Crystal & Symmetry & Method & Weiss temperature θ_W [K] \\
\hline
K2Ni2TeO6 & C2/m, #12 & r2SCAN+U & 3.5 \\
Tl2MnScO6 & P1, #1 & r2SCAN & -34 \\